Computed values

[DFT-PBEsol] Al4P3As (Cm), (010) surface, 9.8 Å film: E_vac − E_CBM = 4.8 eV
[rSCAN] ZrSnS₄ (P2/m), two-dimensional crystal, 1-layer: E_vac − E_CBM = 6.3 eV
[DFT (LDA)] HfPt3Se4Te4 (P3m1), sheet, 2 layers (remark: doubtful): E_vac − E_CBM = 5.6 eV
[DFT-PBEsol] InAlPAs(112̄0) slab (P3m1), t_film = 4.1 Å: E_vac − E_CBM = 3.7 eV
[DFT (LDA)] Mg₂PCl(112̄0) slab (P6̄m2), t_film = 11.2 Å: E_vac − E_CBM = 4.1 eV
[PBE+D3] Cd2Zn2Se3Te (Cm), (010) surface, 4.2 Å film: E_vac − E_CBM = 3.4 eV
[DFT-PBE] Zn₂As₃I(001) slab (C2/c), t_film = 3.9 Å: E_vac − E_CBM = 3.9 eV
[r2SCAN+rVV10] scotlandite (lead sulfite), (010) slab, t_film = 10.6 Å: E_vac − E_CBM = 2.9 eV
[WC] Cd2SeTe (P3m1), (11-20) surface, 6.8 Å film: E_vac − E_CBM = 3.8 eV
[DFT-HSE06] SnGeTe2, sheet (remark: doubtful): E_vac − E_CBM = 3.1 eV
[DFT-PBEsol] ZrGeO₄ (zirconium germanate) (I4₁/a), (001) slab, t_film = 5.3 Å: E_vac − E_CBM = 3.7 eV
[HSE06@PBE] LiNH₂O₃ (P2₁/c), two-dimensional crystal, 1-layer: E_vac − E_CBM = 3.0 eV
[DFT-PBE] BeCd₂SSe₂(010) slab (Imm2), t_film = 12.3 Å: E_vac − E_CBM = 4.0 eV
[DFT (LDA)] In₂SbBi, (112̄0)-oriented film, around 7 Å thick, {110} surface in the parent cubic setting, substitutional P on the outermost Bi sites: E_vac − E_CBM = 4.7 eV
[HSE06@PBE] rutile germanium dioxide(001) slab (P4₂/mnm), t_film = 4.4 Å: E_vac − E_CBM = 6.3 eV
[DFT (LDA)] SiO₂ (silica) (I4₁/amd), (100) slab, t_film = 7.0 Å: E_vac − E_CBM = 3.0 eV; vs measured: SiO2 (amorphous): electron affinity 0.9 eV (298 K)
[DFT-HSE06] Li₂Zn₂PAs(112̄0) slab (R3m), t_film = 8.3 Å: E_vac − E_CBM = 2.6 eV
[DFT-PBEsol] alpha-V2O5 (Pmmn), (010) surface, 5.8 Å film: E_vac − E_CBM = 5.1 eV; vs measured: V2O5 (Pmmn): electron affinity 6.46 eV
[DFT-PBEsol] Al4TeSeS2, neutral Se vacancy in a sheet, 32-atom cell (remark: doubtful): E_vac − E_CBM = 4.1 eV
[DFT-PBE] K₅Cl₃Br₂(100) slab (C2/m), t_film = 13.3 Å: E_vac − E_CBM = 2.5 eV
[optB88-vdW] Sr₃P₄(010) slab (Fdd2), t_film = 8.6 Å: E_vac − E_CBM = 2.4 eV
[HSE06@PBE] MgZnO2 (R-3m), (10-10) surface, 4.3 Å film: E_vac − E_CBM = 3.0 eV
[DFT-r2SCAN] Sc3Al2N5 (C2/m), (100) surface, 13.2 Å film: E_vac − E_CBM = 2.9 eV
[r2SCAN+D3(BJ)] Sb2S3 (C2/m), sheet, 1 layer: E_vac − E_CBM = 4.7 eV
[DFT-PBEsol] CuBiS2 (Pnma), (010) surface, 7.8 Å film: E_vac − E_CBM = 4.4 eV
[PBE0@PBE] ZrSiC2 (P3m1), (11-20) surface, 6.6 Å film: E_vac − E_CBM = 3.0 eV
[DFT-PBE] GeSiN₂O(001) slab (P2₁), t_film = 9.7 Å: E_vac − E_CBM = 3.9 eV
[DFT-PBEsol] Ge₃Si(112̄0) slab (P3m1), 7.9 Å thick hydrogen-passivated film: E_vac − E_CBM = 3.3 eV
[vdW-DF-C09] GeSiO₄(001) slab (P2₁), t_film = 21.1 Å: E_vac − E_CBM = 5.1 eV
[PBEsol+D3] β-silicon carbide(110) slab, 12.4 Å thick hydrogen-passivated film: E_vac − E_CBM = 3.3 eV
[DFT-PBE] Na4OBr2 (I4/mmm), (001) surface, 21.8 Å film (remark: doubtful: the cell may not be fully relaxed): E_vac − E_CBM = 2.0 eV
[rev-vdW-DF2] romarchite (tin monoxide), two-dimensional crystal, 1-layer: E_vac − E_CBM = 2.6 eV; vs measured: SnO (P4/nmm): electron affinity 3.8 eV (printed film about 4 nm thick, UPS)